aluminum-doped wurtzite Ga0.75Sc0.25N (25% of cation sites), 0 GPa, Ga24Sc12Al12N48 quasirandom supercell, single configuration, one polar domain
functional: PBEsol
remark: the same calculation in r2SCAN+rVV10 missed its lab check
piezoelectric constant d33: 11.4 pm/V
piezoelectric constant d31: -4.4 pm/V
piezoelectric constant d15: -3.4 pm/V
piezoelectric constant d33,f of a clamped film (along c): 7.11 pm/V

Ga-doped layered hexagonal Al0.75Sc0.25N (16.7% of cation sites, layers held flat), epitaxially strained to the (0001) plane of the wurtzite phase at 0% biaxial strain, single Al28Sc12Ga8N48 SQS
functional: r²SCAN+rVV10
volume per cation site: 20.57 Å³
c/a ratio: 1.413
mean in-plane stress (positive if tensile): -26.9 GPa

nickel monoaluminide (#221), suspended (110)-oriented film, 1.21 nm in thickness,, thickness 6 ML, temperature 300 K, current direction [001]
functional: PBEsol on rescaled r²SCAN geometries
remark: not checked against measurements
ballistic conductance per width: 15.7 G₀/nm
ballistic conductance per cross-sectional area: 1.00 ×10¹⁵ S/m²
ratio to the bulk's ballistic conductance per area: 1.01
ratio to the bulk's conductivity (at the same constant relaxation time): 0.859

elementary step SiClI3* + * → SiClI2* + I* on NbSi2(10-12) with Si termination
functional: RPBE//rev-vdW-DF2
remark: the surface itself rearranges
energy of the transition state relative to the gas-phase reactant: 0.50 eV

Si(111):H, reaction SiH2(g) + H* → SiH3* (insertion in a surface bond) at a surface Si atom, lateral cell area of 1.15 nm²
functional: RPBE//r²SCAN+rVV10
remark: not checked against measurements; a structure isn't fully relaxed
reaction energy (from the separated reactants to the product): -2.44 eV

m-hafnium dioxide, titanium atom occupying a hafnium lattice site, charge -1, spin 1/2, about C1 symmetry, nucleus: Hf with 7 O at 2.07 to 2.26 Å, 3.42 Å from the atom with the most spin
functional: DD-PBE0 on HSE06 geometries
remark: hardly checked against measurements for such a metal; the isotropic part lacks core polarization
isotropic ¹⁷⁷Hf hyperfine coupling a: 4.84 MHz
axial ¹⁷⁷Hf hyperfine coupling b (A∥ = a + 2b): -0.13 MHz

gas-phase negative-ion formation process SiCl + e⁻ → Cl + Si⁻
functional: B2GP-PLYP-D3(BJ)//ωB97X-D3(BJ)
remark: not checked against measurements
thermochemical threshold energy at 0 K: 3.08 eV

SiO2 on InGaZnO4 (both amorphous), O atom (bonded to 1 Si at 1.64 Å and 2 In at 2.15 to 2.23 Å; 3.2 Å from the defect's centre; 0.1 Å into the amorphous InGaZnO4 from the interface) at an O vacancy with added N (charge +3; spin moment 2 μB; 0.2 Å into the amorphous InGaZnO4 from the interface) in a stack
functional: PBEsol ΔSCF on HSE06 geometries
remark: atoms' shifts narrowly missed their lab check; one small model of the interface; includes a wider rearrangement of the stack; atoms move off their sites
initial-state part of the O 1s shift (relative to the same atom without the defect): 1.63 eV
final-state (screening) part of the O 1s shift (relative to the same atom without the defect): -0.26 eV

gas-phase dissociative ionization e⁻ + SH(NEtMe) → S(NEtMe)⁺ + H + 2 e⁻
functional: PBE0-D3(BJ)//ωB97X-D3(BJ)
remark: not checked against measurements
thermochemical threshold energy at 0 K: 10.44 eV

amorphous In-Ga oxide (In:Ga = 3:1), O atom (of those within 4 Å) whose 1s level changes most at an O vacancy holding one H (charge +1)
functional: HSE06 ΔSCF on r²SCAN geometries
remark: not checked against measurements; a learned potential made the glass; some sites include a lasting rearrangement of the glass
scatter (1σ) of the core-level O 1s binding-energy shift (over 12 sites): 0.33 eV

gas-phase fragmentation of precursor ion NbCl5(NH3)⁺ to product ion NbCl5⁺ and neutral NH3
functional: ωB97M-V//ωB97X-D3(BJ)
remark: not checked against measurements
dissociation energy at 0 K: 1.59 eV

indium monophosphide, boron at an interstitial site, q = +1
functional: r²SCAN + T-matrix
remark: not checked against measurements; the defect's scattering is probably a little low; a weak resonance can come from the cell's size
resonant phonon-scattering frequency: 1.4 THz